1. monoclinic AgAuGa2Se4 (P2/m): MACE-MPA-0+D3(BJ) (machine-learned potential) formation energy per atom -0.31 eV/atom
2. tetragonal VGeSb (I4mm): RPA@r2SCAN formation energy per atom -0.02 eV/atom
3. orthorhombic Sr2Ni2SiGe5 (Amm2): MACE-MPA-0 (machine-learned potential) formation energy per atom -0.47 eV/atom
4. orthorhombic Ta2TiMoP4 (Pmm2): r²SCAN formation energy per atom -0.98 eV/atom